crystal  space group  case  method  result
MgSb2Te4  R-3m  temperature: 900, bands: hse06, doping: 20  Boltzmann transport at a constant relaxation time (r²SCAN's bands fitted to HSE06's, with spin-orbit coupling)  CRTA Seebeck coefficient α at a p-type carrier density of 10²⁰ cm⁻³ and 900 K 138 μV/K; hole m*_cond at p = 10²⁰ cm⁻³ and 900 K 0.55 m₀; p-type Nv*K* at 900 K and a carrier density of 10²⁰ cm⁻³ 0.6; power factor S²σ at optimal hole doping at 900 K for a relaxation time of 10 fs 28.7 μW/(cm K²); (S²σ)_max for hole doping along the highest-PF axis (CRTA, τ = 10 fs, T = 900 K) 40.4 μW/(cm K²); p-type PF_best/PF_worst at 900 K and the optimal doping for the best axis 1.5
Co₃O₆Pt  No. 10  -  DFT (r2SCAN)  G-modulus 101 GPa; elastic modulus 263 GPa